Relaxed structures from a DFT study of SiH3N(CH3)2 adsorbed on Ni/Si-terminated NiSi(111) precovered with 1.9 (EtCp) per nm²

They can include metastable forms and reference structures, such as a clean host or a free molecule. Learned potentials proposed many of the starting structures, and made any amorphous part.

A slab (C23H36NNi56Si65), relaxed in rev-vdW-DF2 with the first 68 atoms held:
181
Lattice="12.7812 0 0 -2.3901 12.0786 0 0 0 27.5" pbc="T T F"
Si 12.391 1.375 6
Si 5.402 4.395 6
Si 11.195 7.415 6
Si 4.207 10.434 6
Ni 7.761 0.351 6.214
Ni 0.773 3.371 6.214
Ni 6.566 6.391 6.214
Ni -0.422 9.41 6.214
Si 2.795 2.331 6.349
Si 8.588 5.351 6.349
Si 1.6 8.37 6.349
Si 7.393 11.39 6.349
Si 8.068 2.721 6.425
Si 1.08 5.741 6.425
Si 6.873 8.76 6.425
Si -0.115 11.78 6.425
Ni 10.09 1.681 6.56
Ni 3.102 4.701 6.56
Ni 8.895 7.721 6.56
Ni 1.907 10.74 6.56
Si 5.46 0.657 6.774
Si 11.253 3.677 6.774
Si 4.265 6.697 6.774
Si 10.058 9.716 6.774
Ni 4.741 2.824 7.511
Ni 10.534 5.844 7.511
Ni 3.546 8.863 7.511
Ni 9.339 11.883 7.511
Ni 1.213 1.257 7.78
Ni 7.007 4.277 7.78
Ni 0.018 7.296 7.78
Ni 5.811 10.316 7.78
Si 7.483 0.404 8.517
Si 0.494 3.424 8.517
Si 6.288 6.443 8.517
Si -0.701 9.463 8.517
Ni 8.646 2.4 8.731
Ni 1.658 5.42 8.731
Ni 7.451 8.439 8.731
Ni 0.463 11.459 8.731
Si 10.668 1.36 8.866
Si 3.16 1.75 8.942
Si 3.68 4.379 8.866
Si 8.953 4.77 8.942
Si 9.473 7.399 8.866
Si 1.965 7.789 8.942
Si 2.485 10.419 8.866
Si 7.758 10.809 8.942
Ni 5.182 0.71 9.077
Ni 10.975 3.73 9.077
Ni 3.987 6.749 9.077
Ni 9.78 9.769 9.077
Si 6.345 2.706 9.291
Si -0.643 5.725 9.291
Si 5.15 8.745 9.291
Si -1.838 11.765 9.291
Ni -0.167 1.853 10.028
Ni 5.627 4.873 10.028
Ni -1.362 7.892 10.028
Ni 4.432 10.912 10.028
Ni 9.087 0.286 10.296
Ni 2.099 3.305 10.296
Ni 7.892 6.325 10.296
Ni 0.903 9.345 10.296
Si 8.368 2.453 11.033
Si 1.38 5.472 11.033
Si 7.173 8.492 11.033
Si 0.185 11.512 11.033
Ni 9.536 4.462 11.244
Ni 3.745 1.447 11.273
Ni 2.536 7.487 11.276
Ni 8.345 10.504 11.274
Si 5.717 0.341 11.449
Si 11.029 0.793 11.419
Si 11.531 3.396 11.419
Si 4.05 3.784 11.45
Si 4.524 6.397 11.426
Si 10.366 9.42 11.417
Si 9.847 6.802 11.485
Si 2.849 9.834 11.472
Ni 6.074 2.713 11.571
Ni -0.907 5.754 11.604
Ni 4.877 8.758 11.577
Ni -2.121 11.785 11.573
Si 1.475 1.692 11.744
Si 7.269 4.727 11.716
Si 0.254 7.764 11.728
Si 6.059 10.77 11.718
Ni 7.623 0.881 12.593
Ni 0.66 3.858 12.593
Ni 6.43 6.919 12.59
Ni -0.486 9.944 12.589
Ni 9.924 2.33 12.812
Ni 2.928 5.296 12.831
Ni 8.735 8.374 12.813
Ni 1.775 11.347 12.915
Ni 11.451 0.36 13.615
Si 9.195 4.402 13.637
Si 3.413 1.336 13.677
Ni 4.577 3.363 13.661
Ni 10.374 6.441 13.716
Si 2.18 7.329 13.66
Ni 3.392 9.4 13.687
Si 7.913 10.396 13.651
Ni 6.865 4.714 13.846
Ni 1.063 1.493 13.889
Ni -0.165 7.709 13.885
Ni 5.636 10.725 13.855
Si -1.802 11.341 13.945
Si 6.765 2.52 13.981
Si 11.854 2.622 14.014
Si -0.212 5.503 14.004
Si 5.546 8.523 14.014
Si 10.665 8.83 13.977
Si 4.823 5.661 14.053
Si 9.262 0.632 14.225
Si 2.311 3.553 14.237
Si 8.114 6.675 14.213
Si 1.163 9.526 14.225
Si 3.659 11.742 14.153
C 7.169 1.774 15.72
C 0.105 4.636 15.706
C 5.913 7.682 15.726
C 11.975 3.386 15.811
C 5.009 6.426 15.848
C 6.264 0.537 15.937
C 8.603 1.233 15.947
C 7.358 7.149 15.947
C 1.538 4.085 15.955
H 10.971 3.625 16.197
H 1.554 11.695 16.171
H 5.292 0.846 16.348
H 9.292 1.997 16.346
H 4.022 6.64 16.291
N 0.948 9.666 16.266
H -0.198 11.46 16.305
H 2.198 4.835 16.423
H 8.007 7.887 16.446
H 3.076 9.553 16.355
H 6.942 2.543 16.482
H 8.787 4.524 16.494
H -0.149 5.344 16.517
H 5.667 8.413 16.518
C 5.86 5.467 16.631
C 0 2.456 16.672
C 7.153 5.864 16.71
H 2.238 8.028 16.707
H -1.73 9.359 16.695
C 0.778 11.096 16.656
H 3.186 1.906 16.835
C 1.287 2.857 16.791
H -0.292 7.296 16.761
H 7.865 11.142 16.81
C 4.706 11.756 16.85
C 8.391 0.064 16.871
C 2.205 9.116 16.867
H 5.479 4.521 17.026
H 12.377 1.535 17.099
Si -0.431 8.738 17.051
H 9.843 6.625 17.235
C 8.294 5.097 17.308
H 4.317 10.893 17.391
C 2.386 2.188 17.55
C 7.161 11.523 17.58
H 0.854 11.203 17.751
H 2.231 9.338 17.946
H 2.004 1.257 18.001
H 7.902 4.348 18.016
C 9.361 5.969 17.979
H 10.112 0.249 18.094
H 6.325 9.567 18.074
H 3.421 3.999 18.214
H 10.146 5.343 18.429
H -0.143 8.994 18.502
C 3.002 3.076 18.64
C 6.82 10.414 18.572
H 8.928 6.602 18.769
H 7.73 10.028 19.055
H 3.817 2.549 19.159
H 2.246 3.361 19.386
H 6.146 10.781 19.361

A slab (C23H36NNi56Si65), relaxed in rev-vdW-DF2 with the first 68 atoms held:
181
Lattice="12.7812 0 0 -2.3901 12.0786 0 0 0 27.5" pbc="T T F"
Si 12.391 1.375 6
Si 5.402 4.395 6
Si 11.195 7.415 6
Si 4.207 10.434 6
Ni 7.761 0.351 6.214
Ni 0.773 3.371 6.214
Ni 6.566 6.391 6.214
Ni -0.422 9.41 6.214
Si 2.795 2.331 6.349
Si 8.588 5.351 6.349
Si 1.6 8.37 6.349
Si 7.393 11.39 6.349
Si 8.068 2.721 6.425
Si 1.08 5.741 6.425
Si 6.873 8.76 6.425
Si -0.115 11.78 6.425
Ni 10.09 1.681 6.56
Ni 3.102 4.701 6.56
Ni 8.895 7.721 6.56
Ni 1.907 10.74 6.56
Si 5.46 0.657 6.774
Si 11.253 3.677 6.774
Si 4.265 6.697 6.774
Si 10.058 9.716 6.774
Ni 4.741 2.824 7.511
Ni 10.534 5.844 7.511
Ni 3.546 8.863 7.511
Ni 9.339 11.883 7.511
Ni 1.213 1.257 7.78
Ni 7.007 4.277 7.78
Ni 0.018 7.296 7.78
Ni 5.811 10.316 7.78
Si 7.483 0.404 8.517
Si 0.494 3.424 8.517
Si 6.288 6.443 8.517
Si -0.701 9.463 8.517
Ni 8.646 2.4 8.731
Ni 1.658 5.42 8.731
Ni 7.451 8.439 8.731
Ni 0.463 11.459 8.731
Si 10.668 1.36 8.866
Si 3.16 1.75 8.942
Si 3.68 4.379 8.866
Si 8.953 4.77 8.942
Si 9.473 7.399 8.866
Si 1.965 7.789 8.942
Si 2.485 10.419 8.866
Si 7.758 10.809 8.942
Ni 5.182 0.71 9.077
Ni 10.975 3.73 9.077
Ni 3.987 6.749 9.077
Ni 9.78 9.769 9.077
Si 6.345 2.706 9.291
Si -0.643 5.725 9.291
Si 5.15 8.745 9.291
Si -1.838 11.765 9.291
Ni -0.167 1.853 10.028
Ni 5.627 4.873 10.028
Ni -1.362 7.892 10.028
Ni 4.432 10.912 10.028
Ni 9.087 0.286 10.296
Ni 2.099 3.305 10.296
Ni 7.892 6.325 10.296
Ni 0.903 9.345 10.296
Si 8.368 2.453 11.033
Si 1.38 5.472 11.033
Si 7.173 8.492 11.033
Si 0.185 11.512 11.033
Ni 8.33 10.484 11.227
Ni 3.746 1.446 11.273
Ni 9.531 4.479 11.259
Ni 2.553 7.488 11.251
Si 5.759 0.365 11.408
Si 11.043 0.76 11.444
Si 11.538 3.402 11.398
Si 4.035 3.814 11.428
Si 4.548 6.42 11.413
Si 9.849 6.812 11.442
Si 10.341 9.427 11.413
Si 2.858 9.825 11.483
Ni 6.053 2.729 11.559
Ni -0.905 5.753 11.579
Ni 4.888 8.774 11.598
Ni -2.103 11.772 11.571
Si 1.463 1.714 11.725
Si 0.29 7.755 11.72
Si 7.254 4.721 11.77
Si 6.046 10.796 11.858
Ni 7.712 0.883 12.576
Ni 0.643 3.909 12.601
Ni 6.45 6.912 12.607
Ni -0.534 9.94 12.596
Ni 9.958 2.353 12.791
Ni 2.933 5.358 12.814
Ni 8.738 8.348 12.803
Ni 1.75 11.383 12.846
Ni 4.485 3.402 13.633
Si 8.095 10.406 13.601
Ni 11.662 0.363 13.656
Si 3.355 1.362 13.654
Si 9.21 4.385 13.659
Ni 10.375 6.409 13.656
Si 2.214 7.427 13.656
Ni 3.394 9.487 13.722
Ni -0.123 7.718 13.85
Ni 1.074 1.692 13.873
Si 6.439 2.331 13.938
Ni 6.871 4.573 13.937
Si -0.26 5.522 14.012
Si 4.855 5.684 13.988
Si 5.548 8.586 14.015
Si -1.349 11.567 14.011
Si 3.675 11.888 13.953
Si 9.497 0.626 14.108
Si 11.832 2.684 14.051
Si 10.63 8.709 14.052
Si 8.134 6.644 14.214
Ni 5.729 10.88 14.209
Si 2.281 3.692 14.251
Si 1.118 9.663 14.261
C 0.078 4.698 15.734
C 5.925 7.669 15.706
H 6.009 10.456 15.652
C -1.069 10.729 15.734
C 11.965 3.436 15.849
C 5.006 6.421 15.779
C 10.749 9.516 15.837
C 7.362 7.111 15.931
C 1.522 4.175 15.98
C 0.339 10.123 15.996
H 8.005 1.516 16.119
H 4.021 6.632 16.226
H 9.75 9.792 16.213
H 10.965 3.641 16.261
Si 8.242 0.03 16.359
H 2.162 4.922 16.479
H -0.189 5.433 16.513
C 5.841 5.404 16.504
H 8.012 7.816 16.475
H 5.681 8.371 16.522
H 1.008 10.827 16.517
H -1.302 11.471 16.52
H 9.09 4.944 16.584
C 7.137 5.789 16.626
H 4.979 0.093 16.655
H 3.233 1.996 16.723
C 0.023 2.49 16.657
C -1.268 8.549 16.693
C 1.309 2.901 16.761
H 1.738 7.597 16.786
C 0.04 8.878 16.798
H 5.448 4.447 16.854
H 12.416 1.552 17.061
H 11.055 7.654 17.122
H 3.797 9.797 17.122
H 7.131 11.884 17.111
H 5.915 1.519 17.166
C 8.245 5.04 17.294
C 5.7 0.469 17.413
C 2.434 2.211 17.462
H 7.912 4.015 17.529
C 1.122 8.147 17.53
N 4.538 11.776 17.463
H 2.089 1.238 17.85
C 4.333 10.403 17.887
H 1.81 8.893 17.964
H 5.3 9.917 18.093
H 3.42 4.01 18.233
H -0.022 6.416 18.242
H 9.107 6.756 18.349
H 5.198 0.435 18.397
C 3.028 3.05 18.603
C 8.753 5.737 18.565
C 0.648 7.197 18.629
H 3.742 10.379 18.819
H 9.591 5.177 19.006
H 3.856 2.518 19.093
H 1.503 6.692 19.102
H 7.955 5.811 19.319
H 2.264 3.271 19.364
H 0.099 7.747 19.408

A slab (C23H36NNi56Si65), relaxed in rev-vdW-DF2 with the first 68 atoms held:
181
Lattice="12.7812 0 0 -2.3901 12.0786 0 0 0 27.5" pbc="T T F"
Si 12.391 1.375 6
Si 5.402 4.395 6
Si 11.195 7.415 6
Si 4.207 10.434 6
Ni 7.761 0.351 6.214
Ni 0.773 3.371 6.214
Ni 6.566 6.391 6.214
Ni -0.422 9.41 6.214
Si 2.795 2.331 6.349
Si 8.588 5.351 6.349
Si 1.6 8.37 6.349
Si 7.393 11.39 6.349
Si 8.068 2.721 6.425
Si 1.08 5.741 6.425
Si 6.873 8.76 6.425
Si -0.115 11.78 6.425
Ni 10.09 1.681 6.56
Ni 3.102 4.701 6.56
Ni 8.895 7.721 6.56
Ni 1.907 10.74 6.56
Si 5.46 0.657 6.774
Si 11.253 3.677 6.774
Si 4.265 6.697 6.774
Si 10.058 9.716 6.774
Ni 4.741 2.824 7.511
Ni 10.534 5.844 7.511
Ni 3.546 8.863 7.511
Ni 9.339 11.883 7.511
Ni 1.213 1.257 7.78
Ni 7.007 4.277 7.78
Ni 0.018 7.296 7.78
Ni 5.811 10.316 7.78
Si 7.483 0.404 8.517
Si 0.494 3.424 8.517
Si 6.288 6.443 8.517
Si -0.701 9.463 8.517
Ni 8.646 2.4 8.731
Ni 1.658 5.42 8.731
Ni 7.451 8.439 8.731
Ni 0.463 11.459 8.731
Si 10.668 1.36 8.866
Si 3.16 1.75 8.942
Si 3.68 4.379 8.866
Si 8.953 4.77 8.942
Si 9.473 7.399 8.866
Si 1.965 7.789 8.942
Si 2.485 10.419 8.866
Si 7.758 10.809 8.942
Ni 5.182 0.71 9.077
Ni 10.975 3.73 9.077
Ni 3.987 6.749 9.077
Ni 9.78 9.769 9.077
Si 6.345 2.706 9.291
Si -0.643 5.725 9.291
Si 5.15 8.745 9.291
Si -1.838 11.765 9.291
Ni -0.167 1.853 10.028
Ni 5.627 4.873 10.028
Ni -1.362 7.892 10.028
Ni 4.432 10.912 10.028
Ni 9.087 0.286 10.296
Ni 2.099 3.305 10.296
Ni 7.892 6.325 10.296
Ni 0.903 9.345 10.296
Si 8.368 2.453 11.033
Si 1.38 5.472 11.033
Si 7.173 8.492 11.033
Si 0.185 11.512 11.033
Ni 9.535 4.462 11.246
Ni 3.745 1.448 11.27
Ni 2.538 7.487 11.275
Ni 8.345 10.504 11.273
Si 5.717 0.342 11.447
Si 11.029 0.793 11.42
Si 11.531 3.396 11.419
Si 4.527 6.398 11.426
Si 10.365 9.421 11.415
Si 4.051 3.784 11.452
Si 9.847 6.802 11.485
Si 2.85 9.832 11.471
Ni 6.075 2.713 11.572
Ni -0.906 5.753 11.604
Ni 4.878 8.758 11.577
Ni -2.121 11.784 11.572
Si 1.476 1.692 11.745
Si 7.268 4.729 11.717
Si 0.255 7.763 11.726
Si 6.058 10.77 11.717
Ni 7.624 0.882 12.595
Ni 0.661 3.858 12.594
Ni 6.43 6.922 12.595
Ni -0.486 9.942 12.588
Ni 9.923 2.329 12.814
Ni 2.931 5.299 12.83
Ni 8.734 8.374 12.813
Ni 1.769 11.343 12.908
Ni 11.454 0.36 13.615
Si 9.195 4.401 13.639
Si 7.913 10.396 13.647
Si 3.415 1.338 13.674
Ni 4.583 3.365 13.664
Ni 10.375 6.438 13.715
Si 2.18 7.329 13.658
Ni 3.391 9.399 13.689
Ni 6.864 4.717 13.848
Ni 1.067 1.496 13.892
Ni -0.167 7.704 13.881
Ni 5.633 10.725 13.855
Si -1.796 11.343 13.944
Si 6.781 2.524 13.987
Si 11.856 2.623 14.012
Si -0.212 5.5 14.007
Si 5.548 8.524 14.025
Si 10.665 8.829 13.971
Si 4.824 5.669 14.059
Si 3.651 11.75 14.131
Si 9.267 0.628 14.225
Si 2.318 3.558 14.234
Si 8.117 6.675 14.214
Si 1.161 9.522 14.222
C 7.174 1.763 15.724
C 0.112 4.633 15.709
C 5.926 7.689 15.74
C 11.987 3.378 15.811
C 6.245 0.539 15.914
C 5.014 6.436 15.858
C 8.6 1.198 15.954
C 1.548 4.088 15.953
C 7.368 7.144 15.951
H 10.985 3.61 16.208
H 1.619 11.642 16.211
H 5.277 0.859 16.323
H 4.029 6.652 16.302
N 0.933 9.639 16.263
H -0.146 11.473 16.29
H 9.29 1.947 16.378
H 2.207 4.838 16.424
H 3.055 9.455 16.355
H 6.951 2.526 16.493
H 8.771 4.491 16.482
H -0.143 5.34 16.522
H 8.024 7.874 16.452
H 5.692 8.419 16.539
C 5.862 5.468 16.634
C 0.022 2.443 16.656
C 7.158 5.856 16.709
H 2.166 7.956 16.694
H -1.756 9.399 16.678
C 0.806 11.069 16.666
H 3.208 1.905 16.809
C 1.307 2.851 16.777
H -0.371 7.299 16.756
H 7.872 11.122 16.779
C 4.67 11.718 16.798
C 5.973 12.075 16.83
C 2.17 9.043 16.863
H 5.477 4.522 17.024
Si -0.474 8.745 17.039
H 12.411 1.511 17.07
H 9.864 6.579 17.204
C 8.295 5.075 17.299
H 4.278 10.832 17.299
C 2.409 2.179 17.528
C 7.09 11.366 17.527
H 0.855 11.163 17.763
H 2.2 9.255 17.944
H 6.726 10.405 17.93
H 2.03 1.244 17.972
H 7.898 4.334 18.013
C 9.381 5.933 17.955
H 3.439 3.989 18.207
H 10.47 1.091 18.28
H 10.162 5.297 18.399
H -0.187 8.997 18.492
C 3.024 3.059 18.625
C 10.11 0.12 18.653
H 8.966 6.573 18.749
H 3.842 2.531 19.137
H 8.576 11.672 19.1
H 9.376 0.32 19.447
H 2.268 3.336 19.375

A slab (C23H36NNi56Si65), relaxed in rev-vdW-DF2 with the first 68 atoms held:
181
Lattice="12.7812 0 0 -2.3901 12.0786 0 0 0 27.5" pbc="T T F"
Si 12.391 1.375 6
Si 5.402 4.395 6
Si 11.195 7.415 6
Si 4.207 10.434 6
Ni 7.761 0.351 6.214
Ni 0.773 3.371 6.214
Ni 6.566 6.391 6.214
Ni -0.422 9.41 6.214
Si 2.795 2.331 6.349
Si 8.588 5.351 6.349
Si 1.6 8.37 6.349
Si 7.393 11.39 6.349
Si 8.068 2.721 6.425
Si 1.08 5.741 6.425
Si 6.873 8.76 6.425
Si -0.115 11.78 6.425
Ni 10.09 1.681 6.56
Ni 3.102 4.701 6.56
Ni 8.895 7.721 6.56
Ni 1.907 10.74 6.56
Si 5.46 0.657 6.774
Si 11.253 3.677 6.774
Si 4.265 6.697 6.774
Si 10.058 9.716 6.774
Ni 4.741 2.824 7.511
Ni 10.534 5.844 7.511
Ni 3.546 8.863 7.511
Ni 9.339 11.883 7.511
Ni 1.213 1.257 7.78
Ni 7.007 4.277 7.78
Ni 0.018 7.296 7.78
Ni 5.811 10.316 7.78
Si 7.483 0.404 8.517
Si 0.494 3.424 8.517
Si 6.288 6.443 8.517
Si -0.701 9.463 8.517
Ni 8.646 2.4 8.731
Ni 1.658 5.42 8.731
Ni 7.451 8.439 8.731
Ni 0.463 11.459 8.731
Si 10.668 1.36 8.866
Si 3.16 1.75 8.942
Si 3.68 4.379 8.866
Si 8.953 4.77 8.942
Si 9.473 7.399 8.866
Si 1.965 7.789 8.942
Si 2.485 10.419 8.866
Si 7.758 10.809 8.942
Ni 5.182 0.71 9.077
Ni 10.975 3.73 9.077
Ni 3.987 6.749 9.077
Ni 9.78 9.769 9.077
Si 6.345 2.706 9.291
Si -0.643 5.725 9.291
Si 5.15 8.745 9.291
Si -1.838 11.765 9.291
Ni -0.167 1.853 10.028
Ni 5.627 4.873 10.028
Ni -1.362 7.892 10.028
Ni 4.432 10.912 10.028
Ni 9.087 0.286 10.296
Ni 2.099 3.305 10.296
Ni 7.892 6.325 10.296
Ni 0.903 9.345 10.296
Si 8.368 2.453 11.033
Si 1.38 5.472 11.033
Si 7.173 8.492 11.033
Si 0.185 11.512 11.033
Ni 3.735 1.426 11.236
Ni 8.34 10.504 11.247
Ni 9.537 4.467 11.271
Ni 2.543 7.494 11.263
Si 5.738 0.366 11.411
Si 11.549 3.377 11.414
Si 4.525 6.396 11.419
Si 9.831 6.837 11.419
Si 10.344 9.447 11.41
Si 2.862 9.823 11.435
Si 11.045 0.761 11.505
Si 4.044 3.77 11.468
Ni 6.082 2.714 11.565
Ni -0.937 5.745 11.556
Ni 4.886 8.756 11.569
Ni -2.096 11.797 11.605
Si 7.254 4.73 11.726
Si 6.075 10.77 11.743
Si 1.449 1.738 11.773
Si 0.27 7.735 11.785
Ni 0.704 3.904 12.537
Ni 7.644 0.877 12.6
Ni 6.423 6.921 12.6
Ni -0.529 9.919 12.606
Ni 9.947 2.348 12.826
Ni 2.95 5.305 12.844
Ni 8.725 8.378 12.807
Ni 1.745 11.356 12.799
Si 3.408 1.309 13.643
Si 9.133 4.377 13.649
Ni 10.27 6.419 13.615
Ni 3.4 9.406 13.641
Si 8.028 10.459 13.65
Ni 11.605 0.43 13.743
Ni 4.615 3.355 13.674
Si 2.226 7.376 13.662
Ni 6.848 4.691 13.871
Si -0.57 5.321 13.924
Ni 5.697 10.741 13.893
Ni 1.078 1.73 13.951
Si 6.769 2.486 14.025
Si 11.885 2.823 14.029
Ni -0.117 7.572 13.964
Si 5.552 8.535 14.023
Si 10.653 8.709 13.971
Si 3.644 11.719 14.008
Si 4.826 5.685 14.051
Si -1.355 11.589 14.058
Si 9.335 0.651 14.228
Si 2.396 3.543 14.224
Si 8.072 6.697 14.23
Si 1.164 9.645 14.21
C 7.12 1.634 15.736
C 5.89 7.69 15.747
C -1.021 10.649 15.735
C 6.206 0.379 15.805
C 4.99 6.431 15.85
C 10.833 9.403 15.775
C 0.413 10.078 15.944
C 8.561 1.09 15.961
C 7.334 7.154 15.97
H 5.224 0.583 16.258
H 3.996 6.632 16.279
H 9.86 9.593 16.255
C -1.107 8.343 16.436
H 9.208 1.801 16.501
H 6.861 2.347 16.541
H 7.983 7.886 16.48
H 5.635 8.414 16.544
H 1.067 10.752 16.522
C 4.66 11.452 16.534
H 9.021 4.892 16.604
C 5.834 5.461 16.624
H 2.206 8.064 16.581
C 0.19 8.727 16.577
H -1.247 11.356 16.551
C 7.125 5.859 16.719
H 0.805 5.953 16.675
H 7.918 11.022 16.65
C 5.953 11.848 16.657
H 11.269 7.381 16.755
H 4.267 10.497 16.894
H 5.444 4.515 17.011
H 3.578 2.416 17.18
H 0.949 2.606 17.159
C 1.314 7.992 17.236
H -0.17 1.242 17.323
C 7.062 11.122 17.348
C 8.255 5.128 17.373
C 1.036 6.532 17.584
H 6.736 10.1 17.606
H 7.891 4.162 17.762
C 0.588 1.841 17.862
H 1.911 6.072 18.067
H 9.327 6.882 18.129
H 1.593 8.558 18.147
N 1.687 0.992 18.302
H 0.183 6.436 18.274
H 10.305 0.778 18.38
Si 3.278 1.66 18.433
C 8.925 5.927 18.499
H 4.224 0.517 18.617
C 7.54 11.85 18.614
H 0.08 2.349 18.71
H -1.882 11.372 18.721
H 9.761 5.359 18.934
H 8.356 11.293 19.098
C -1.122 12.012 19.206
H 8.207 6.153 19.302
H 6.718 11.953 19.337
H -0.267 11.371 19.471
H 3.476 2.601 19.593
H 0.822 0.323 20.145

A slab (C23H36NNi56Si65), relaxed in rev-vdW-DF2 with the first 68 atoms held:
181
Lattice="12.7812 0 0 -2.3901 12.0786 0 0 0 32.5" pbc="T T F"
Si 12.391 1.375 6
Si 5.402 4.395 6
Si 11.195 7.415 6
Si 4.207 10.434 6
Ni 7.761 0.351 6.214
Ni 0.773 3.371 6.214
Ni 6.566 6.391 6.214
Ni -0.422 9.41 6.214
Si 2.795 2.331 6.349
Si 8.588 5.351 6.349
Si 1.6 8.37 6.349
Si 7.393 11.39 6.349
Si 8.068 2.721 6.425
Si 1.08 5.741 6.425
Si 6.873 8.76 6.425
Si -0.115 11.78 6.425
Ni 10.09 1.681 6.56
Ni 3.102 4.701 6.56
Ni 8.895 7.721 6.56
Ni 1.907 10.74 6.56
Si 5.46 0.657 6.774
Si 11.253 3.677 6.774
Si 4.265 6.697 6.774
Si 10.058 9.716 6.774
Ni 4.741 2.824 7.511
Ni 10.534 5.844 7.511
Ni 3.546 8.863 7.511
Ni 9.339 11.883 7.511
Ni 1.213 1.257 7.78
Ni 7.007 4.277 7.78
Ni 0.018 7.296 7.78
Ni 5.811 10.316 7.78
Si 7.483 0.404 8.517
Si 0.494 3.424 8.517
Si 6.288 6.443 8.517
Si -0.701 9.463 8.517
Ni 8.646 2.4 8.731
Ni 1.658 5.42 8.731
Ni 7.451 8.439 8.731
Ni 0.463 11.459 8.731
Si 10.668 1.36 8.866
Si 3.16 1.75 8.942
Si 3.68 4.379 8.866
Si 8.953 4.77 8.942
Si 9.473 7.399 8.866
Si 1.965 7.789 8.942
Si 2.485 10.419 8.866
Si 7.758 10.809 8.942
Ni 5.182 0.71 9.077
Ni 10.975 3.73 9.077
Ni 3.987 6.749 9.077
Ni 9.78 9.769 9.077
Si 6.345 2.706 9.291
Si -0.643 5.725 9.291
Si 5.15 8.745 9.291
Si -1.838 11.765 9.291
Ni -0.167 1.853 10.028
Ni 5.627 4.873 10.028
Ni -1.362 7.892 10.028
Ni 4.432 10.912 10.028
Ni 9.087 0.286 10.296
Ni 2.099 3.305 10.296
Ni 7.892 6.325 10.296
Ni 0.903 9.345 10.296
Si 8.368 2.453 11.033
Si 1.38 5.472 11.033
Si 7.173 8.492 11.033
Si 0.185 11.512 11.033
Ni 3.735 1.428 11.236
Ni 8.342 10.504 11.244
Ni 9.538 4.465 11.271
Ni 2.542 7.495 11.265
Si 5.733 0.362 11.415
Si 11.548 3.374 11.417
Si 4.524 6.396 11.421
Si 9.831 6.836 11.42
Si 10.343 9.445 11.411
Si 2.862 9.825 11.44
Si 11.045 0.761 11.503
Si 4.045 3.772 11.471
Ni 6.081 2.712 11.568
Ni -0.937 5.744 11.557
Ni 4.886 8.757 11.574
Ni -2.097 11.795 11.603
Si 7.255 4.731 11.726
Si 6.078 10.769 11.725
Si 1.449 1.735 11.775
Si 0.269 7.736 11.779
Ni 0.704 3.902 12.539
Ni 7.637 0.876 12.594
Ni 6.424 6.918 12.599
Ni -0.535 9.92 12.612
Ni 9.947 2.341 12.83
Ni 2.951 5.308 12.846
Ni 8.724 8.376 12.807
Ni 1.746 11.355 12.807
Si 3.411 1.307 13.644
Si 9.136 4.373 13.65
Ni 10.268 6.417 13.615
Ni 3.394 9.407 13.649
Si 8.021 10.455 13.647
Ni 11.6 0.427 13.742
Ni 4.616 3.352 13.681
Si 2.224 7.378 13.665
Ni 6.849 4.686 13.87
Si -0.58 5.311 13.928
Ni 5.681 10.734 13.858
Ni 1.08 1.725 13.959
Si 6.774 2.48 14.026
Si 11.885 2.816 14.037
Ni -0.121 7.562 13.95
Si 5.546 8.533 14.024
Si 10.652 8.704 13.978
Si 3.638 11.715 14.042
Si 4.83 5.685 14.054
Si -1.376 11.581 14.066
Si 9.324 0.628 14.219
Si 2.397 3.539 14.216
Si 8.071 6.695 14.23
Si 1.153 9.641 14.214
C 7.132 1.636 15.739
C 5.893 7.696 15.748
C -1.037 10.646 15.747
C 6.2 0.398 15.843
C 10.821 9.398 15.786
C 4.995 6.435 15.853
C 0.398 10.075 15.949
C 8.565 1.071 15.955
C 7.338 7.161 15.97
H 5.214 0.632 16.275
H 4.001 6.637 16.28
H 9.843 9.593 16.251
H 9.227 1.783 16.474
H 6.898 2.363 16.538
H 7.989 7.894 16.474
C -1.123 8.349 16.468
H 5.64 8.422 16.543
H 7.565 10.495 16.465
H 1.059 10.751 16.517
H 9.037 4.924 16.625
C 5.84 5.469 16.63
H 2.16 7.987 16.554
C 0.174 8.732 16.601
H -1.281 11.34 16.572
C 4.638 11.49 16.615
C 7.131 5.87 16.726
C 5.943 11.851 16.691
H 11.254 7.39 16.794
H 0.67 5.952 16.858
H 5.452 4.526 17.022
H 4.231 10.555 17.009
H 11.036 0.47 17.323
C 1.299 7.996 17.253
C 7.062 11.048 17.287
C 8.262 5.147 17.386
C 0.98 6.577 17.711
H 7.905 4.176 17.768
H 6.64 10.28 17.956
C 8.121 11.876 18.018
H 1.648 8.609 18.109
H 1.861 6.106 18.171
H 9.304 6.911 18.164
C 8.912 5.948 18.524
H 0.168 6.566 18.455
H 8.876 11.221 18.476
H 10.063 0.409 18.815
H 9.751 5.39 18.963
H 8.184 6.159 19.322
H 2.049 8.211 20.39
H 0.418 8.732 20.883
C 1.429 8.51 21.253
H 1.861 9.448 21.659
H 3.33 6.729 21.818
N 1.39 7.436 22.231
H -1.197 7.489 22.475
C 2.712 7.031 22.682
H 3.254 7.842 23.211
Si 0.033 7.268 23.29
H 2.638 6.17 23.362
H 0.068 5.894 23.867
H 0.001 8.238 24.439
